Simulation summary

compound, space group, system, method, remark, result
OsPuB4, "Cmmm, orthorhombic", "(010) facet, 14.1 Å thick film", LDA, not the ground state, work function 3.36 eV
MAX-phase GaNb2C, -, "substitutional Fe impurity at the Ga site (Fe_Ga), 12.5% Fe doping", PBEsol, -, a 3.116 Å; c-axis lattice parameter 13.45 Å; mean distance between the dopant and its 12 nearest neighbours 2.955 Å; volumetric strain based on volume per atom -0.267 %
ordered Cd0.6Zn0.4S0.2Se0.8, "Cm, monoclinic", "neutral Zn vacancy (V_Zn) (site 1 of 2), 30 atoms per supercell", HSE06, "doubtful: the moment doesn't fit the electron count, so bands are partly filled on this k-mesh", computed maximum bandgap in the neighbourhood of the Fermi energy 1.318 eV; computed E_LUMO − E_HOMO 0.000 eV; total magnetic moment per cell 1 Bohr magnetons; maximum local spin moment 0.175 Bohr magnetons
Hf4ZrS9Se, P3m1, "neutral S interstitial, 45-atom cell, from the pure elements", SevenNet-l3i5+D3(BJ) (machine-learned potential), -, formation energy 1.20 eV
ordered In0.2Al0.8P, "I-4, tetragonal", -, HSE06, -, atomic volume 21.4 Å3/atom
MnTl2BrCl5, "I4mm, tetragonal", -, PBEsol, -, hole effective mass m_h* harmonically averaged over directions 0.887 m_0; G_VRH 9.22 GPa; Young's modulus E in the Hill approximation 24.07 GPa; highest Γ-point phonon frequency of the simulation cell 343.4 cm^-1; maximum local spin moment 2.800 Bohr magnetons; magnetocrystalline anisotropy energy E_MCA (positive favors an easy axis) -0.022 meV atom⁻¹
Li4CdP2, R-3m, "neutral Li vacancy (6-fold site), 28-atom cell", PBEsol, -, average outward breathing displacement of the defect's nearest neighbours -0.079 Å; largest displacement of a host atom 0.250 Å
Ni9Y2Mg, "R3m, rhombohedral", -, SevenNet-0 (machine-learned potential), -, K_0 137 GPa
Ni6Pt5Mn, "Cmmm, orthorhombic", -, PBEsol, -, longitudinal wave speed c_L in a polycrystal 4.655 km/s; S-wave velocity of the polycrystalline material 2.449 km/s; elastic Debye temperature θ_D 350.3 K
ordered CsNa1.5Li0.5As, "Pm, monoclinic", "substitutional K impurity at the Na site (K_Na) (next to 3 As, 1 Li and 2 Na), 1/12 substitution", r2SCAN, -, ΔE_sub 0.27 eV
ZrSc6Se8, "I4/mmm, tetragonal", "neutral Se vacancy (V_Se) (5-fold site), 30 atoms per supercell", r2SCAN, -, average outward breathing displacement of the defect's nearest neighbours -0.131 Å; largest displacement of a host atom 0.450 Å
CoGe2, I4/mcm, -, MS-PBEl, doubtful: it includes the strain energy of another functional's geometry, formation energy from the elements -0.17 eV atom⁻¹
ordered CsZn3.5Cd0.5PAs2, "Fmm2, orthorhombic", -, r2SCAN, -, mean bond length at the Cd site for 4-fold coordination 2.672 Å
Rb2AgRhCl6, P-3m1, "(11-20) surface, 10.4 Å film", r2SCAN+D3(BJ)-ATM, -, computed E_gap 1.16 eV
InAg6Al, P4/mmm, -, TPSS, -, reflectance at 589 nm 78.38 %; optical extinction coefficient at a wavelength of 589 nm 3.962; real refractive index (193 nm) 1.043; optical extinction coefficient at a wavelength of 193 nm 1.485
Sc5Sb4S, "I4/mmm, tetragonal", "(110) facet, 8.6 Å thick film", r2SCAN+SOC, -, DOS near E_F (about ±0.2 eV) 0.314 states/eV per atom
Mg2ZrFeRh4, P4/mmm, -, PBEsol+DMFT, -, largest paramagnetic-state d-shell local moment at long times 2.975 Bohr magnetons; maximum instantaneous local moment of a d shell 3.098 Bohr magnetons
Pt14MoV, "P4/mmm, tetragonal", "neutral H at an interstitial site (H_i), 32-atom host supercell, chemical potentials taken from the elemental phases", SevenNet-0 (machine-learned potential), -, formation energy 0.52 eV
Sn4AgRh2, "R-3m, rhombohedral", -, LDA, doubtful: it includes the strain energy of another functional's geometry, formation energy from the elements -0.33 eV atom⁻¹
TiScSi, "P4/nmm, tetragonal", -, PBEsol+DMFT, -, largest paramagnetic-state d-shell local moment at long times 0.275 Bohr magnetons; maximum instantaneous local moment of a d shell 1.657 Bohr magnetons; effective mass enhancement 1.206
GaPt3Fe, "C2/c, monoclinic", "(010) facet, 21.7 Å thick film", HSE06, -, magnetic moment per atom 0.83 μB/atom
Ni2Ba2As2N, "P-1, triclinic", -, PBEsol, -, atomic volume 20.3 Å3/atom
TaLa2KO6, "R3, rhombohedral", "substitutional Ba impurity at the K site (Ba_K), 1/4 substitution", HSE06, -, a 6.101 Å; c-axis lattice parameter 14.40 Å; mean distance between the dopant and its 3 nearest neighbours 2.630 Å; volumetric strain based on volume per atom 0.258 %
CoCu2Al2, I4mm, "(110) surface, 8.4 Å film", HSE06, -, magnetic moment per atom 0.32 μB/atom
AuGeAs2, "I-42d, tetragonal", "neutral Ge vacancy (V_Ge), 32 atoms per supercell", HSE06, -, DOS near E_F (about ±0.4 eV) 0.412 states/eV per atom
hcp Mg, P63/mmc, "neutral H interstitial, 36-atom cell", r2SCAN, -, DOS near E_F (about ±0.4 eV) 0.345 states/eV per atom
Ba2Zn2Al, C2/m, "Ag substituting for Zn (9-fold site), 1 in 12", OFR2, doubtful: it includes the strain energy of another functional's geometry, ΔE_sub -0.11 eV
VNa3O3S, "R3c, rhombohedral", "substitutional N impurity at the S site (N_S), 1/4 substitution", r2SCAN, doubtful: two programs disagree under PBEsol, maximum local spin moment 0.569 Bohr magnetons
CuSc2Si3, "Fmmm, orthorhombic", -, r2SCAN, -, a 7.463 Å; lattice constant b 7.808 Å; c-axis lattice parameter 13.53 Å
Si8CGe7, "Cm, monoclinic", "neutral Ge-on-Si antisite defect (Ge_Si) (site 3 of 6), 32-atom host supercell, chemical potentials taken from the elemental phases", HSE06, doubtful: it includes the strain energy of another functional's geometry, formation energy 0.16 eV
ordered Ba0.5Sr0.5Al2O4, "P1, triclinic", -, r2SCAN, -, elastic Debye temperature θ_D 466.0 K
Ni3PdPt2, "P3m1, trigonal", "(11-20) facet, 5.3 Å thick film", HSE06, -, computed E_gap 0.00 eV